MACE-MPA-0 (machine-learned potential) gives Hg2Ag3 (C2/m) a heat of formation of 0.04 eV atom⁻¹.

r2SCAN-L predicts that MoRuCu (I4mm) has a heat of formation of 0.15 eV atom⁻¹.

r2SCAN predicts that FeTeSe (Pmn21) (remark: doubtful: two programs disagree under PBEsol) has a heat of formation of -0.17 eV atom⁻¹.

PET-OMAD-S+D3(BJ) (machine-learned potential) predicts that BaCa3S4 (No. 65) has a heat of formation of -2.31 eV atom⁻¹.

rMS-RPBEl predicts that BaSrAl2Ga2O8 (No. 147) has a heat of formation of -2.53 eV atom⁻¹.

WC gives Ta2InAl (No. 119) a heat of formation of 0.06 eV atom⁻¹.

AM05 predicts that LiRbKAs (F-43m) has a heat of formation of -0.16 eV atom⁻¹.

r2SCAN+SOC gives ScGaN2 (No. 160) (remark: doubtful: it includes the strain energy of another functional's geometry) a heat of formation of -1.19 eV atom⁻¹.

LDA gives AuInGe (No. 216) a heat of formation of 0.07 eV atom⁻¹.

vdW-DF-cx gives CdSc4C2S (P-6m2) (remark: doubtful: it includes the strain energy of another functional's geometry) a heat of formation of -0.99 eV atom⁻¹.

PBEsol gives Cu2P (Fm-3m) a heat of formation of -0.12 eV atom⁻¹.

PET-OMAD-S (machine-learned potential) gives Hg4S2SeTe (No. 8) a heat of formation of -0.09 eV atom⁻¹.

r2SCAN predicts that CGe2Pb3Si2 (No. 8) has a heat of formation of 0.51 eV atom⁻¹.

Experiment gives Mg2TiO4 (Fd-3m) a formation enthalpy of -2163.3 kJ/mol (298 K). SCAN+rVV10 gives normal spinel Mg2TiO4 (Fd-3m) a heat of formation of -3.30 eV atom⁻¹.

LDA predicts that NaHI2 (No. 140) (remark: doubtful: it includes the strain energy of another functional's geometry) has a heat of formation of -0.88 eV atom⁻¹.

r2SCAN predicts that Co3Al2 (No. 166) has a heat of formation of -0.21 eV atom⁻¹.

vdW-DF predicts that InAlO3 (No. 155) (remark: doubtful: it includes the strain energy of another functional's geometry) has a heat of formation of -2.36 eV atom⁻¹.

PBEsol gives La3TaO7 (No. 20) a heat of formation of -3.42 eV atom⁻¹.

MACE-MPA-0 (machine-learned potential) gives Ni3RhAl6 (Amm2) a heat of formation of -0.59 eV atom⁻¹.

LDA predicts that BiSeCl (No. 156) has a heat of formation of -0.72 eV atom⁻¹.

r2SCAN gives BaAuIn3 (No. 107) a heat of formation of -0.61 eV atom⁻¹.

r2SCAN+D3(BJ) predicts that Sr2Ca4P3At3 (No. 12) (remark: doubtful: it includes the strain energy of another functional's geometry) has a heat of formation of -1.66 eV atom⁻¹.

HSE06 gives Si3P4 (No. 227) (remark: doubtful: it includes the strain energy of another functional's geometry) a heat of formation of 0.01 eV atom⁻¹.

TM predicts that As2Sb2S3Te3 (R-3m) (remark: doubtful: it includes the strain energy of another functional's geometry) has a heat of formation of -0.04 eV atom⁻¹.

PBEsol predicts that SrAg5Cd (No. 119) has a heat of formation of -0.17 eV atom⁻¹.

optB88-vdW gives Pt5Pd3 (No. 166) a heat of formation of -0.03 eV atom⁻¹.

MACE-MPA-0 (machine-learned potential) gives ZrSnO4 (No. 19) a heat of formation of -2.57 eV atom⁻¹.

SevenNet-0+D3(BJ) (machine-learned potential) predicts that SrZnO2 (No. 62) has a heat of formation of -2.21 eV atom⁻¹.

r2SCAN predicts that Al3PAs2 (No. 186) has a heat of formation of -0.66 eV atom⁻¹.

HSE06 gives Ta2Mo2CN (No. 44) (remark: doubtful: it includes the strain energy of another functional's geometry) a heat of formation of -0.48 eV atom⁻¹.

HSE06 gives BeAlGaTe3Se (No. 1) a heat of formation of -0.58 eV atom⁻¹.

LDA predicts that ZrTiSb (No. 129) has a heat of formation of -0.72 eV atom⁻¹.